Computed values

According to HSE06 ΔSCF on r2SCAN+rVV10 geometries, a Zr atom (in a molecule with no bond to the surface; bonded to 4 N) of intact adsorbed Zr(NMe2)4 on CH3-functionalized a-SiO2 with 4.1 Si-CH3 sites per nm² (areal coverage of 0.69 per square nanometer) (remark: its lab check passed, but had no case like this; one small patch, and a learned potential made the glass; its calibration, in a metal, may not carry over; less sure for a transition metal in a compound) has a Zr 3d5/2 core ionization energy (relative to the vacuum level of the surface with no adsorbate, calibrated using one experimental peak) of 184.55 eV.
According to r2SCAN on r2SCAN+rVV10 geometries, a Si atom (bonded to N and 3 C; one of 2 alike) of intact adsorbed SiMe3(NHSiMe3) on O-precovered Ru(0001) (0.25 ML, hcp sites, 2×2) (areal coverage of 0.99 per square nanometer) (remark: the hole is probably overscreened in this small cell) has a Bader charge of Si with the core hole (hole charge included) of 2.14 e and a Bader electrons gained by the adsorbate upon core-hole creation (overestimates the charge transfer) of 0.33.
According to rev-vdW-DF2, the reaction C2H2* → CHC* + H* on Mo(110) precovered with 10.7 O per nm² (1.12 nm² cell) (remark: the layer has a lower arrangement that the search missed; the layer rearranges into a higher form than its reference, and a lower one may exist) has a carbon-hydrogen distance in the activated complex (bond being broken) of 1.44 Å, a magnitude of the imaginary vibrational wavenumber at the saddle point, slab kept rigid of 984 cm^-1, a net atomic Bader charges summed over the adsorbate in the transition state of -1.14 e and a ΔZPE‡ (forward) of -0.18 eV.
At the r2SCAN+rVV10 level, single Ag atom on a freestanding h-BN monolayer with a tetravacancy made by removing one nitrogen atom and its three nearest neighbours (landing site, 68 atoms in the sheet supercell) shows an E_HOMO vs. vacuum level on the side with the atom of -5.94 eV and a LUMO energy relative to the vacuum level on the atom's side of -5.22 eV.